{"formula": "extra Ca atom in organosilicate glass (SiCOH) with one methyl group to each Si", "case": "q = +1, average of the lowest-energy sites of the cells", "xc": "r²SCAN", "remark": "this method missed its lab check; the glass is a bond-switching model", "nearest-neighbor distance of Ca [angstrom]": 2.30}